Compound	Symmetry	Case	Method	Remark	Result
Ba4SbBr5	C2/m, #12	-	PET-OMAD-S (machine-learned potential)	-	volume per atom 39.1 Å3/atom
Ta2Co (100)	I4/mcm, #140	9.1 Å slab	DFT-r2SCAN	-	work function φ 3.64 eV
HfTiAu8Zn6	Cmmm, #65	-	MACE-MPA-0 (machine-learned potential)	-	ΔEf -0.27 eV atom⁻¹
Zr3AlC2 MAX phase	P6_3/mmc, #194	-	DFT-HSE06	-	N(E) within ~0.4 eV of EF 0.221 states/eV per atom
WPt2Ni2 (110)	C2/m, #12	9.5 Å slab	optB88-vdW	doubtful: it includes the strain energy of another functional's geometry	specific surface energy 2.77 J m⁻²
BaCdOS (11-20)	P6_3mc, #186	4.2 Å slab	r2SCAN+D3(BJ)	doubtful: it includes the strain energy of another functional's geometry	specific surface energy 0.64 J m⁻²
FrNa2AsS4 (100)	I-42m, #121	7.2 Å slab	DFT-HSE06	-	VBM depth below vacuum 6.13 eV
Sc2TaNbO8	C2	N substituting for O (site 4 of 4), 1 in 32	DFT-PBEsol	doubtful: this method may have relaxed the cell to another structure than the given one	substitution energy 5.39 eV
Hf5In3	P6_3/mcm, #193	W dopant on a Hf site (W_Hf) (8-fold site), 1 of 20 replaced	HISS	-	N(E) within ~0.4 eV of EF 0.508 states/eV per atom
TlCdSbCl6	P312, #149	-	DFT-r2SCAN	-	a-axis length 6.888 angstrom; c 6.911 angstrom; crystallographic density Dx 3.808 g/cm3; average distance from each atom to its closest neighbor 2.711 angstrom; minimum distance between any two atoms 2.647 angstrom
ordered Sn0.2Ge0.8Te (010)	Cm, #8	6.3 Å slab	rVV10	-	VBM depth below vacuum 4.75 eV
PdAgS4	P2/c, #13	-	MACE-MPA-0 (machine-learned potential)	doubtful: it relaxed to a cell whose proportions differ from the given one's by over 8%	ΔEf -0.11 eV atom⁻¹
HfZrCSb	P6_3mc, #186	neutral Hf vacancy defect (Vac_Hf), 32-atom cell, chemical potentials of the pure elements	DFT-PBEsol	-	formation energy E_f 4.28 eV
TaNi	P4/mmm, #123	-	DFT-PBEsol	-	N(E) within ~0.4 eV of EF 0.911 states/eV per atom
Cs5CuBi2 (11-20)	R-3m, #166	9.7 Å slab	DFT-r2SCAN	-	specific surface energy 0.27 J m⁻²
MnPdNi4	P-1, #2	-	PBEsol+DMFT	-	calculated energy gap 0.00 eV